With r²SCAN, we obtain for a (110)-oriented ordered Mg0.75Zn0.25Te surface (No. 215) a surface energy per unit area of 0.36 J m-2.